First-principles data

two H on one O site, (2H)_O, in amorphous InGaZnO4 with a low density of 5.24 g/cm³, site-averaged value
functional: HSE06 (relaxed in HSE06)
remark: a learned potential made the glass; not checked against measurements; the RPA puts such levels lower in energy
(2+/0) level's depth below the conduction band minimum: -0.31 eV
energy separation EC − ET for the +2/0 transition, each charge state having made any downhill hop: -0.17 eV

fluorine-on-oxygen substitutional defect in amorphous indium-gallium-zinc oxide (In:Ga:Zn molar ratio of 1:1:2), O site with initial bond lengths O–Zn = 1.94 and 2.00 Å, O–In = 2.12 Å, O–Ga = 2.14 Å
functional: HSE06
remark: a learned potential made the glass; not checked against measurements; one site in one model; includes a lasting rearrangement of the glass
(+/-) level's depth below the conduction band minimum: -0.56 eV

peroxide defect formed by hole self-trapping (charge state +2) in amorphous In-Ga-Zn-O (In:Ga:Zn = 10:1:1), on atoms within a few Å of an O site at the top of the valence band, originally bonded to Ga at 1.90 Å, Zn at 2.07 Å, In at 2.20 Å, In at 2.27 Å
functional: r2SCAN
remark: a learned potential made the glass; not checked against measurements, and a related check on crystals missed; one site in one model
(2+/0) level's depth below the conduction band minimum: 0.83 eV
(2+/0) level relative to the valence band maximum: 0.06 eV

O-vacancy defect in an a-In-Zn-O film composition of In:Zn = 2:1 (atomic), 168-atom cell, configuration 4
functional: r2SCAN
remark: a learned potential made the glass; not checked against measurements; the RPA puts such levels lower in energy
depth of the thermodynamic transition level ε(+2/0) below the CBM, using the most stable site for each charge: -0.79 eV

Cl on O's site in amorphous In-Ga oxide (In:Ga = 1:1), at an O site originally bonded to Ga at 1.85 Å, Ga at 1.88 Å, Ga at 2.04 Å
functional: HSE06 (relaxed in HSE06)
remark: a learned potential made the glass; not checked against measurements; one site in one model; the ion has left its site, so it's more like an interstitial near a neutral vacancy; includes a lasting rearrangement of the glass
(+/-) level's depth below the conduction band minimum: -0.85 eV

self-trapped holes (a peroxide at charge +2) in amorphous In-Ga-Zn oxide (In:Ga:Zn = 2:3:1), on atoms within a few Å of an O site at the top of the valence band, originally bonded to Zn at 1.90 Å, Zn at 1.92 Å, In at 2.07 Å
functional: HISS
remark: a learned potential made the glass; not checked against measurements, and a related check on crystals missed; one site in one model
(2+/0) level's depth below the conduction band minimum: 2.14 eV
(2+/0) level relative to the valence band maximum: 1.34 eV

interstitial oxygen in amorphous indium gallium zinc oxide (In:Ga:Zn = 4:1:1), at a site where it rests at charge 0 as a peroxide ion, with O bonded to In at 2.32 Å, In at 2.35 Å, Zn at 2.49 Å, and O bonded to In at 2.24 Å, In at 2.27 Å, In at 2.62 Å
functional: DD-PBE0
remark: a learned potential made the glass; not checked against measurements, and a related check on crystals missed; one site in one model; includes a lasting rearrangement of the glass
(0/2-) level's depth below the conduction band minimum: 0.91 eV
(0/2-) level relative to the valence band maximum: 2.13 eV

interstitial oxygen in amorphous indium gallium zinc oxide (In:Ga:Zn = 2:1:3), at a site where it rests at charge 0 as a peroxide ion, with O bonded to Ga at 1.91 Å, In at 2.38 Å, and O bonded to Zn at 2.01 Å, Zn at 2.02 Å, Zn at 2.15 Å
functional: HSE06 (relaxed in HSE06)
remark: a learned potential made the glass; not checked against measurements, and a related check on crystals missed; the RPA puts such levels lower in energy; one site in one model; includes a lasting rearrangement of the glass
(0/2-) level's depth below the conduction band minimum: 0.80 eV

nitrogen-on-oxygen substitutional defect in amorphous indium-gallium-zinc oxide (In:Ga:Zn molar ratio of 4:2:3), threefold O site in the pristine host, with Zn at 1.90 Å and In at 2.05 and 2.19 Å
functional: DD-PBE0
remark: a learned potential made the glass; not checked against measurements, and a related check on crystals missed; one site in one model; may include the glass's own relaxation
(+/-) level's depth below the conduction band minimum: 0.92 eV
(+/-) level relative to the valence band maximum: 2.18 eV

missing oxygen atom in amorphous In-Ga-Zn oxide with In, Ga and Zn in the atomic ratio 1:3:2, 168-atom cell, configuration 2
functional: DD-PBE0
remark: a learned potential made the glass; not checked against measurements; corrected for the glass's own relaxation
depth of the thermodynamic transition level ε(+2/0) below the CBM, using the most stable site for each charge: 0.40 eV

amorphous gallium zinc oxide (Ga:Zn = 1:1 in atomic ratio) with interstitial hydrogen, site-averaged value
functional: DD-PBE0
remark: a learned potential made the glass; not checked against measurements
(+1/-1) CTL below the CBM (hydridic H only at charge -1): 0.17 eV

nitrogen-on-oxygen substitutional defect in amorphous indium-gallium-zinc oxide (In:Ga:Zn molar ratio of 5:1:6), O site originally coordinated by Ga (1.82 Å), Zn (1.85 Å) and In (2.06 Å)
functional: DD-PBE0
remark: a learned potential made the glass; not checked against measurements, and a related check on crystals missed; a single hole may be bound too weakly; one site in one model
(+/0) level's depth below the conduction band minimum: 0.69 eV
(0/-) level's depth below the conduction band minimum: 0.87 eV
(+/0) level relative to the valence band maximum: 2.03 eV
(0/-) level relative to the valence band maximum: 1.84 eV

peroxide defect formed by hole self-trapping (charge state +2) in amorphous In-Ga-Zn-O (In:Ga:Zn = 1:2:1), on atoms within a few angstroms of one oxygen site at the valence band top, originally bonded to gallium at 1.78 Å, zinc at 1.96 Å and indium at 2.02 Å
functional: DD-PBE0
remark: a learned potential made the glass; not checked against measurements, and a related check on crystals missed; one site in one model; includes a lasting rearrangement of the glass
(2+/0) level's depth below the conduction band minimum: 2.20 eV
(2+/0) level relative to the valence band maximum: 1.61 eV

an O vacancy in amorphous Ga-Zn oxide (Ga:Zn = 1:2), mean over samples
functional: DD-PBE0
remark: a learned potential made the glass; not checked against measurements
depth of the thermodynamic transition level ε(+2/0) below the CBM, using the most stable site for each charge: 0.61 eV

F_O in amorphous In-Ga oxide (In:Ga = 1:5), on a threefold-coordinated O site with Ga (1.85, 1.86 Å) and In (2.18 Å) neighbors in the pristine host
functional: r2SCAN
remark: a learned potential made the glass; not checked against measurements; one site in one model
(+/-) level's depth below the conduction band minimum: -0.57 eV

an O vacancy in amorphous In-Ga-Zn oxide (In:Ga:Zn = 3:2:1), mean over 4 sites with 3 In + 1 Ga around the O site
functional: HSE06
remark: a learned potential made the glass; not checked against measurements; the RPA puts such levels lower in energy; some of its traps are shallow in r2SCAN, and may ionise in a larger cell
energy separation EC − ET for the +2/0 transition, each charge state having made any downhill hop: -0.36 eV